F-terminated Si(100)-(2×1) (one F per dimer atom), one impact of a neutral 5 eV Cl atom, incident along the normal, on a line that passes 1.31 Å from Si 2.5 Å below the top and 0.63 Å from Si 3.9 Å below the top, slab at 0 K, at the moment of the greatest force on the projectile by r2SCAN+rVV10 on r2SCAN geometries (remark: not checked against measurements; one trajectory, not a mean) => E_pot − E_pot(slab at rest, projectile at ∞) 2.14 eV
pristine tungsten (100) surface, one impact of a neutral 8 eV He atom, incident along the normal, on a line that passes 1.18 Å from W at the top and 1.37 Å from W 1.5 Å below the top, slab at 0 K, at the moment of the greatest force on the projectile by RPBE on r2SCAN geometries (remark: not checked against measurements; one trajectory, not a mean) => E_pot − E_pot(slab at rest, projectile at ∞) 7.01 eV
graphite (0001) substrate, one impact of a neutral 30 eV Ar atom, incident along the normal, on a line that passes 0.08 Å from C at the top and 1.36 Å from C at the top, slab at 0 K, at the moment of the greatest force on the projectile by RPBE on r2SCAN geometries (remark: not checked against measurements; one trajectory, not a mean) => E_pot − E_pot(slab at rest, projectile at ∞) 15.80 eV
fluorinated monoclinic HfO2(-111) with 18.3 × 10¹⁴ F atoms/cm², one impact of a neutral 25 eV Ar atom, incident along the normal, aimed at a point 0.1 Å from the highest Hf atom, on a line that passes 0.54 Å from F 1.8 Å above the top and 0.10 Å from Hf at the top, slab at 0 K, at the moment of the greatest force on the projectile by DFT (r2SCAN) (remark: not checked against measurements; one trajectory, not a mean) => E_pot − E_pot(slab at rest, projectile at ∞) 9.07 eV
pristine platinum (111) surface, one impact of a neutral 4 eV Xe atom, θ_i = 45° from the normal, impact parameters b_1 = 0.92 Å and b_2 = 1.05 Å (both top-layer Pt), T_s = 0 K, at F_max on the projectile by DFT (r2SCAN) (remark: not checked against measurements; one trajectory, not a mean) => E_pot − E_pot(slab at rest, projectile at ∞) 1.95 eV